DFT results

| formula | symmetry | method | result |
|---|---|---|---|
| monoclinic Gd2SiO5 | C2/c | r²SCAN | field gradient Vzz (Si) -1.32 ×10²¹ V/m²; field gradient's asymmetry (Si) 0.89 |
| Al(IO3)3 | P63 | r²SCAN | field gradient Vzz (Al) 0.078 ×10²¹ V/m²; field gradient's asymmetry (Al) 0.00; quadrupole coupling size (Al) 0.276 MHz; highest NQR line (Al) 0.083 MHz; field gradient Vzz (I) -56.4 ×10²¹ V/m²; field gradient's asymmetry (I) 0.25 |
| orthorhombic TiCu6Zn5 | Cmmm | r²SCAN | field gradient Vzz (Ti) -1.72 ×10²¹ V/m²; field gradient's asymmetry (Ti) 0.52; quadrupole coupling size (Ti) 10.2 MHz; highest NQR line (Ti) 2.13 MHz |
| tetragonal B2AsP | P-4m2 | r²SCAN | field gradient Vzz (B) -0.093 ×10²¹ V/m²; field gradient's asymmetry (B) 0.68; quadrupole coupling size (B) 0.091 MHz; highest NQR line (B) 0.049 MHz; field gradient Vzz (As) 0.24 ×10²¹ V/m²; field gradient's asymmetry (As) 0.00 |
| rhombohedral LaAgTeS | R-3m | r2SCAN+rVV10 | field gradient Vzz (Ag) -0.68 ×10²¹ V/m²; field gradient's asymmetry (Ag) 0.00; field gradient Vzz (La) 4.01 ×10²¹ V/m²; field gradient's asymmetry (La) 0.00; quadrupole coupling size (La) 20.0 MHz; highest NQR line (La) 4.28 MHz |
| tetragonal MgIr4 | I4/m | r²SCAN | field gradient Vzz (Mg) 0.37 ×10²¹ V/m²; field gradient's asymmetry (Mg) 0.00; quadrupole coupling size (Mg) 1.79 MHz; highest NQR line (Mg) 0.538 MHz |
| VCuZn3 | C2/m | r²SCAN | field gradient Vzz (V) 3.83 ×10²¹ V/m²; field gradient's asymmetry (V) 0.27; quadrupole coupling size (V) 4.81 MHz; highest NQR line (V) 1.02 MHz; field gradient Vzz (Cu) -1.04 ×10²¹ V/m²; field gradient's asymmetry (Cu) 0.66 |
| ScPt9Sn2 | P4/mmm | r²SCAN | field gradient Vzz (Sc) 0.07 ×10²¹ V/m²; field gradient's asymmetry (Sc) 0.00; quadrupole coupling size (Sc) 0.396 MHz; highest NQR line (Sc) 0.085 MHz; field gradient Vzz (Sn) 1.16 ×10²¹ V/m²; field gradient's asymmetry (Sn) 0.00 |
| monoclinic PdAg2 | C2/m | r²SCAN | field gradient Vzz (Pd) 0.73 ×10²¹ V/m²; field gradient's asymmetry (Pd) 0.02; quadrupole coupling size (Pd) 11.6 MHz; highest NQR line (Pd) 3.47 MHz |
| orthorhombic LiPaSnSe4 | Imma | r2SCAN+rVV10 | field gradient Vzz (Li) 0.036 ×10²¹ V/m²; field gradient's asymmetry (Li) 0.09; quadrupole coupling size (Li) 0.034 MHz; highest NQR line (Li) 0.017 MHz; field gradient Vzz (Sn) 2.94 ×10²¹ V/m²; field gradient's asymmetry (Sn) 0.16 |
| monoclinic Pd4Pt3In | C2/m | r²SCAN | field gradient Vzz (In) 1.68 ×10²¹ V/m²; field gradient's asymmetry (In) 0.14; quadrupole coupling size (In) 31.4 MHz; highest NQR line (In) 5.23 MHz |
| FeRh4Pt | P4/mmm | r²SCAN | field gradient Vzz (Fe) -2.60 ×10²¹ V/m²; field gradient's asymmetry (Fe) 0.00 |
| rhombohedral Ca2NiTiO6 | R-3 | r2SCAN+U | field gradient Vzz (O) 11.5 ×10²¹ V/m²; field gradient's asymmetry (O) 0.10; quadrupole coupling size (O) 7.14 MHz; highest NQR line (O) 2.14 MHz |
| cubic ScHfFe4 | F-43m | r²SCAN | field gradient Vzz (Sc) 0.00 ×10²¹ V/m²; field gradient Vzz (Hf) 0.00 ×10²¹ V/m²; field gradient Vzz (Fe) -6.20 ×10²¹ V/m²; field gradient's asymmetry (Fe) 0.00 |
| monoclinic Sb3Br2F16 | C2/c | r2SCAN+rVV10 | field gradient Vzz (Br) -87.3 ×10²¹ V/m²; field gradient's asymmetry (Br) 0.94; quadrupole coupling size (Br) 652 MHz; highest NQR line (Br) 371 MHz |
| monoclinic Ta2PtSe6 | C2/m | r2SCAN+rVV10 | field gradient Vzz (Ta) 10.3 ×10²¹ V/m²; field gradient's asymmetry (Ta) 0.90; quadrupole coupling size (Ta) 789 MHz; highest NQR line (Ta) 154 MHz |